[DFT (PBEsol)] wurtzite MgSe (P63mc), -2.4% biaxial strain in the (10-10) plane: theoretical smallest valence-to-conduction band gap at the same k-point = 2.495 eV [experiment: unstrained MgSe (zinc blende, F-43m): band gap 4.05 eV (300 K)]
[HSE06 hybrid DFT] alpha-Ga4GeO8 (C2/m, #12): theoretical smallest valence-to-conduction band gap at the same k-point = 4.268 eV
[DFT (PBEsol)] GeO4Zr (Cmmm, #65), -0.8% equibiaxial strain in (010): theoretical smallest valence-to-conduction band gap at the same k-point = 1.457 eV
[evGW0@PBEsol] Ga2S2Te (Cc, #9), uniaxially strained by +1.5% along [100]: theoretical smallest valence-to-conduction band gap at the same k-point = 2.975 eV
[DD-PBE0] AlSiTe (R-3m): theoretical smallest valence-to-conduction band gap at the same k-point = 1.889 eV
[DD-r²SCANH] AgAlMg2S4 (I-42m, #121): theoretical smallest valence-to-conduction band gap at the same k-point = 4.590 eV
[r²SCAN50] Cd4PbSeTe4 (R3m, #160): theoretical smallest valence-to-conduction band gap at the same k-point = 3.275 eV
[HSE06 hybrid DFT] O4Ra3Se2Sr3 (P-1, #2), at the lattice parameters of Ra3Sr3S2O4: theoretical smallest valence-to-conduction band gap at the same k-point = 3.082 eV